Computed values

We ran PBEsol on neutral phosphorus on the arsenic site (P$_\text{As}$) (site 2 of 2) in In$_{7}$P$_{3}$As$_{4}$ (Imm2) (periodic cell with 28 atoms) and found that its calculated highest occupied to lowest unoccupied eigenvalue gap is 0.000 eV.
When the (110) surface of YScRuAg (P4mm) (11.7 Å film) is calculated with PET-OMat-S (machine-learned potential), the specific surface energy is 1.16 J/m^2.
When LaRhNiSnSb (P4/nmm) is calculated with PBEsol (remark: without LO-TO splitting), the highest phonon wavenumber at q = 0 (without LO–TO splitting) is 251 cm^-1.
When the (101) surface of Hf3Mn2Pd (P4/mmm) (9.0 Å film) is calculated with HSE06, the DOS near E$_{F}$ (about ±0.2 eV) is 0.392 states/eV per atom, the spin polarization P close to the Fermi level is -3.41 % and the highest spin magnetic moment among all atomic sites is 4.507 Bohr magnetons.
We ran PET-OMat-S (machine-learned potential) on Mg$_{2}$Ge$_{2}$PSb$_{3}$ (C2) and found that its atomic volume is 29.6 Å3/atom.
When the (001) surface of Sr2In2Al (C2/m) (10.5 Å film) is calculated with HSE12, the work function is 2.96 eV.
We ran r2SCAN+SOC on Hf$_{5}$ScAu$_{8}$ (Amm2) (remark: doubtful: it includes the strain energy of another functional's geometry) and found that its formation energy referenced to the I4/mmm phases of Sc$_{3}$Au$_{4}$ and Hf$_{3}$Au$_{4}$ is 29.78 meV per atom.
When the neutral scandium vacancy (V$_\text{Sc}$) in Sc$_{2}$Pd$_{2}$Ag (P4/mbm) (periodic cell with 30 atoms) is calculated with BEEF-vdW, the DOS near E$_{F}$ (about ±0.4 eV) is 0.614 states/eV per atom.
When NaSrBO3 (P21/c) is calculated with HSE06, the calculated largest energy gap near the Fermi level is 5.673 eV and the calculated highest occupied to lowest unoccupied eigenvalue gap is 5.673 eV.
When the (010) surface of Fe$_{2}$Pt$_{3}$ (Fdd2) (d$_{slab}$ = 9.7 Å) is calculated with PBEsol (remark: doubtful: the cells may differ in a second way, such as a distortion that only some of them made, so their differences needn't come from the stated change), the mean NN distance is 2.566 angstrom, the separation of the film's two opposite outermost atomic planes is 8.487 angstrom and the minimum distance between any two atoms is 2.515 angstrom.
We ran r2SCAN on a carbon substitutional on nitrogen (C$_\text{N}$) (site 1 of 2) in 413 MAX phase Ti$_{4}$AlN$_{3}$ (C doping level: 4.17%) and found that its calculated highest occupied to lowest unoccupied eigenvalue gap is 0.000 eV.
We ran SevenNet-l3i5 (machine-learned potential) on SrCaMg$_{4}$O$_{6}$ (C2/m) and found that its Debye temperature (elastic) is 598.3 K.
We ran HSE12 on the (100) surface of SrMnGe (P4/nmm) (7.9 Å film) and found that its net spin moment is 1.23 μB per atom.
We ran r2SCAN on the (010) surface of MgBeSe$_{2}$ (Cm) (d$_{slab}$ = 3.8 Å) and found that its ionisation energy is 6.54 eV.
We ran PBEsol on the (110) surface of Fe$_{5}$Pt$_{2}$PdNi$_{2}$ (Pmmm) (d$_{slab}$ = 8.5 Å) and found that its DOS near E$_{F}$ (about ±0.2 eV) is 0.912 states/eV per atom and its highest spin magnetic moment among all atomic sites is 3.105 Bohr magnetons.
When the neutral yttrium vacancy (V$_\text{Y}$) in YNiO$_{3}$ (yttrium nickelate) (R$\bar{3}$c) (periodic cell with 40 atoms) is calculated with SOGGA, the DOS near E$_{F}$ (about ±0.4 eV) is 0.412 states/eV per atom, the net magnetic moment of the simulation cell (spin only) is 3.076 Bohr magnetons and the highest spin magnetic moment among all atomic sites is 0.369 Bohr magnetons.
When a rhodium substitutional on indium (Rh$_\text{In}$) in InSb (indium antimonide) (on 1 of 16 sublattice sites) is calculated with r2SCAN (remark: doubtful), the substitution energy is 1.24 eV.
When the neutral oxygen vacancy (V$_\text{O}$) (next to 1 Cu) in Ba$_{2}$CuO$_{4}$ (I4/mmm) (35-atom host supercell, chemical potentials taken from the elemental phases) is calculated with PBEsol, the defect formation energy is 0.56 eV.
We ran PBEsol on BaSrHg4 (F-43m) and found that its enthalpy of formation is -0.45 eV per atom.
When the (10$\bar{1}$0) surface of YZr$_{2}$N$_{3}$ (P$\bar{3}$m1) (d$_{slab}$ = 14.2 Å) is calculated with r2SCAN, the work function is 3.93 eV.
When NaAg$_{3}$ZrSe$_{4}$ (P$\bar{4}$3m) is calculated with GAM, the m$_{e}$* is 0.30 m_e.
We ran PBEsol on neutral fluorine at an interstitial site (F$_\text{i}$) in SrCu$_{3}$O$_{4}$ (Pm$\bar{3}$n) (periodic cell with 32 atoms) and found that its DOS near E$_{F}$ (about ±0.4 eV) is 0.430 states/eV per atom.
When a (101) film of Ti3Mo2Zn (about 9 Å thick ({310} on the underlying cubic axes)) is calculated with optB86b-vdW, the work function is 3.59 eV.
We ran HSE06 on AgCu5 (Cmmm) and found that its DOS near E$_{F}$ (about ±0.2 eV) is 0.241 states/eV per atom.
We ran LDA on neutral gallium on the nickel site (Ga$_\text{Ni}$) in AgNi$_{2}$GaF$_{8}$ (Cmmm) (24-atom host supercell, chemical potentials taken from the elemental phases) (remark: doubtful: it includes the strain energy of another functional's geometry) and found that its defect formation energy is -2.35 eV.
We ran r2SCAN+D3(BJ)-ATM on CaHe$_{2}$ZrF$_{6}$ (Fm$\bar{3}$m) (remark: doubtful) and found that its m$_{e}$* is 3.11 m_e.
We ran r2SCAN on Mg$_{2}$ZrPt$_{3}$ (P4/mmm) and found that its DOS near E$_{F}$ (about ±0.4 eV) is 0.488 states/eV per atom.
We ran HSE06 on neutral silicon on the germanium site (Si$_\text{Ge}$) (site 6 of 8) in SnSiGe$_{2}$ (P1) (32-atom host supercell, chemical potentials taken from the elemental phases) (remark: doubtful: it includes the strain energy of another functional's geometry) and found that its defect formation energy is 0.10 eV.
When the (100) surface of tetragonal zircon BiVO4 (I41/amd) (7.3 Å film) is calculated with LDA, the ionisation energy is 7.64 eV.
When the (100) surface of Ir$_{8}$Co (I4/mmm) (d$_{slab}$ = 16.1 Å) is calculated with r2SCAN, the net spin moment is 0.26 μB per atom.
When a (10$\bar{1}$0) thin film of KCoCl$_{3}$ (around 12 Å in thickness, indices relative to the ordered structure's axes, outermost K exchanged for Cs) is calculated with HISS, the highest spin magnetic moment among all atomic sites is 2.700 Bohr magnetons.
We ran HSE06 on a copper substitutional on manganese (Cu$_\text{Mn}$) in Cs$_{2}$MnCl$_{4}$ (cesium tetrachloromanganate(II)) (C2/m) (on 1 of 4 sublattice sites) and found that its calculated largest energy gap near the Fermi level is 3.466 eV, its net magnetic moment of the simulation cell (spin only) is 4 Bohr magnetons and its highest spin magnetic moment among all atomic sites is 4.508 Bohr magnetons.